DFT results

B2GP-PLYP-D3(BJ)//ωB97X-D3(BJ) predicts that the reaction ZrHF(g) → ZrH(g) + F(g) (remark: not checked against measurements; a ground state's spin is unsure) has a BDE at 0 K of 6.82 eV. B2GP-PLYP-D3(BJ)//ωB97X-D3(BJ) predicts that the reaction SbFCl2(g) → SbCl2(g) + F(g) (remark: not checked against measurements) has a BDE at 0 K of 4.59 eV. PBE0-D3(BJ)//ωB97X-D3(BJ) gives the gas-phase dissociation AlMe2(OMe) → AlMe2 + OCH3 (remark: not checked against measurements) a BDE at 0 K of 4.71 eV. CCSD(T)//ωB97X-D3(BJ) gives the gas-phase dissociation C2F6 → CF3 + CF3 (parent molecule: hexafluoroethane) (remark: not checked against measurements) a BDE at 0 K of 4.19 eV. ωB97M-V//ωB97X-D3(BJ) gives the gas-phase dissociation HNO → NH + O (remark: not checked against measurements) a BDE at 0 K of 5.09 eV. ωB97M-V//ωB97X-D3(BJ) gives the gas-phase dissociation SnMe2(tBu) → SnMe(tBu) + CH3 (remark: not checked against measurements) a BDE at 0 K of 1.76 eV. B2GP-PLYP-D3(BJ)//ωB97X-D3(BJ) predicts that the gas-phase dissociation TeMe(SH) → Te(SH) + CH3 (remark: not checked against measurements) has a BDE at 0 K of 2.12 eV. B2GP-PLYP-D3(BJ)//ωB97X-D3(BJ) predicts that the reaction TiF2Cl2(g) → TiF2Cl(g) + Cl(g) (remark: not checked against measurements) has a BDE at 0 K of 4.00 eV. PBE0-D3(BJ)//ωB97X-D3(BJ) predicts that the gas-phase dissociation AlMe2(SiMe3) → AlMe2 + SiMe3 (remark: not checked against measurements) has a BDE at 0 K of 2.82 eV. B2GP-PLYP-D3(BJ)//ωB97X-D3(BJ) predicts that the gas-phase dissociation RhMe(CO)2 → Rh(CO)2 + CH3 (remark: not checked against measurements) has a BDE at 0 K of 2.28 eV. B2GP-PLYP-D3(BJ)//ωB97X-D3(BJ) gives the gas-phase dissociation GeCp(OH) → GeCp + OH (remark: not checked against measurements) a BDE at 0 K of 4.33 eV. PBE0-D3(BJ)//ωB97X-D3(BJ) gives the reaction SeO3(g) → SeO2(g) + O(g) (remark: not checked against measurements) a BDE at 0 K of 2.05 eV.